Calculated properties

GGA-PBEsol gives Y2Sc2Se3S (Pm) (-3% biaxial strain in the (001) plane) an electronic density of states near the Fermi level (within about 0.2 eV) of 0.273 states/eV per atom, a ΔE vs. the undeformed cell of 17.41 meV/atom and a half-trace of the in-plane stress tensor (compression negative) of -4.573 GPa.
HSE06 gives Sr₂AgAl (Fm-3m) an electronic density of states near the Fermi level (within about 0.2 eV) of 0.673 states/eV per atom and an average electron speed at the Fermi level of 5.392 10⁵ m/s.
HSE06 predicts that EuPtAgGe₂ (I-4m2) (remark: not the ground state) has an electronic density of states near the Fermi level (within about 0.2 eV) of 0.391 states/eV per atom, a DOS spin polarization near EF of -2.59 %, a Hill shear modulus of 37.58 GPa, a Young's modulus (Voigt–Reuss–Hill average) of 98.54 GPa, an elastic tensor component C11 of 144.7 GPa and an elastic tensor component C12 of 37.93 GPa.
r2SCAN+SOC predicts that YC (Cmcm) (with the lattice vectors of YB) has an electronic density of states near the Fermi level (within about 0.2 eV) of 0.497 states/eV per atom and an average electron speed at the Fermi level of 4.476 10⁵ m/s.
r²SCAN gives NbPt2 (Immm) (+1.5% shear strain between [100] and [001]) an electronic density of states near the Fermi level (within about 0.2 eV) of 0.524 states/eV per atom, an average electron speed at the Fermi level of 6.421 10⁵ m/s, a ΔE vs. the undeformed cell of 0.851 meV/atom and a shearing stress (τ) of 1.167 GPa.
MS0 predicts that LaZrN₂ (R-3m) has an electronic density of states near the Fermi level (within about 0.2 eV) of 0.257 states/eV per atom and an average electron speed at the Fermi level of 7.550 10⁵ m/s.
WC gives RhIn2 (P4/mmm) an electronic density of states near the Fermi level (within about 0.2 eV) of 0.506 states/eV per atom and an average electron speed at the Fermi level of 6.985 10⁵ m/s.
GGA-PBEsol gives BaIrBr₆ (R-3m) an electronic density of states near the Fermi level (within about 0.2 eV) of 0.793 states/eV per atom, a Hill shear modulus of 9.67 GPa, a Young's modulus (Voigt–Reuss–Hill average) of 25.70 GPa, an elastic tensor component C11 of 26.71 GPa, an elastic tensor component C12 of 17.05 GPa and an elastic tensor component C13 of 25.28 GPa.
optB86b-vdW predicts that Ru₂Pt₃ (R-3m) (under biaxial strain of +1.6% in the (0001) plane) has an electronic density of states near the Fermi level (within about 0.2 eV) of 1.140 states/eV per atom.
GGA-PBEsol gives CsNaMoCl₆ (P312) (under biaxial strain of +2.4% in the (0001) plane) an electronic density of states near the Fermi level (within about 0.2 eV) of 0.831 states/eV per atom, a DOS spin polarization near EF of 100 %, a highest spin moment of any atom of 1.429 μ_B, a ΔE vs. the undeformed cell of 2.125 meV/atom and a half-trace of the in-plane stress tensor (compression negative) of 0.409 GPa.
rSCAN predicts that V₃Mo₂Rh (P4/mmm) (with the lattice vectors of Ta₃Mo₂Rh) has an electronic density of states near the Fermi level (within about 0.2 eV) of 0.862 states/eV per atom.
r²SCAN gives NbMoN₂ (Pmc2₁) an electronic density of states near the Fermi level (within about 0.2 eV) of 0.402 states/eV per atom.
r²SCAN gives CSi₃ (P-6m2) an electronic density of states near the Fermi level (within about 0.2 eV) of 0.131 states/eV per atom.
HISS gives Co₄Al₃Ge (P4/mmm) (remark: doubtful: the cells may be in different spin or electronic states, so their differences needn't come from the stated change) an electronic density of states near the Fermi level (within about 0.2 eV) of 0.289 states/eV per atom, a DOS spin polarization near EF of -18.28 % and a highest spin moment of any atom of 1.041 μ_B.
r²SCAN predicts that CaWO₃ (R-3c) has an electronic density of states near the Fermi level (within about 0.2 eV) of 0.430 states/eV per atom.
SCAN gives Nb₂ZrTiN₄ (P3m1) an electronic density of states near the Fermi level (within about 0.2 eV) of 0.329 states/eV per atom.
HISS gives Ge₃S₂SeTe₃ (R3) an electronic density of states near the Fermi level (within about 0.2 eV) of 0.373 states/eV per atom.
r²SCAN gives PrNiC2 (Amm2) an electronic density of states near the Fermi level (within about 0.2 eV) of 0.505 states/eV per atom, an average electron speed at the Fermi level of 2.184 10⁵ m/s, a DOS spin polarization near EF of 33.69 % and a highest spin moment of any atom of 2.041 μ_B.
GGA-PBEsol gives FeRh₂In (P4/mmm) (ε_[100] = -3%, uniaxial) an electronic density of states near the Fermi level (within about 0.2 eV) of 0.788 states/eV per atom, an average electron speed at the Fermi level of 2.484 10⁵ m/s, a DOS spin polarization near EF of -67.97 %, a highest spin moment of any atom of 3.226 μ_B, a ΔE vs. the undeformed cell of 1.202 meV/atom and a tension-positive uniaxial stress of -1.281 GPa.
GGA-PBEsol predicts that Ta₄NiCo (I422) (ε_[001] = +1%, uniaxial) has an electronic density of states near the Fermi level (within about 0.2 eV) of 0.942 states/eV per atom, a ΔE vs. the undeformed cell of 1.554 meV/atom and a tension-positive uniaxial stress of 3.223 GPa.
r²SCAN predicts that C15 TaCr₂ (+2.25% (111) biaxial strain, out-of-plane dimension fixed) has an electronic density of states near the Fermi level (within about 0.2 eV) of 0.884 states/eV per atom and a half-trace of the in-plane stress tensor (compression negative) of 11.77 GPa.
OFR2 predicts that Ag₂In₃Al₃ (R32) (remark: doubtful) has an electronic density of states near the Fermi level (within about 0.2 eV) of 0.385 states/eV per atom.
GGA-PBEsol gives W₅Cu (P4/mmm) (with the lattice vectors of Nb₅Cu) an electronic density of states near the Fermi level (within about 0.2 eV) of 0.642 states/eV per atom, a Drude plasma energy ħω_p averaged over directions of 3.826 eV, an intraband plasma energy for polarisation parallel to the basal plane of 3.683 eV, a ħω_p,c of 4.098 eV, a direction-averaged ρλ of 13.78 10⁻¹⁶ Ω m² and an ab-plane ρ × λ of 15.01 10⁻¹⁶ Ω m².
HSE06 gives Mg₂Rh₃In (Cmmm) an electronic density of states near the Fermi level (within about 0.2 eV) of 0.314 states/eV per atom.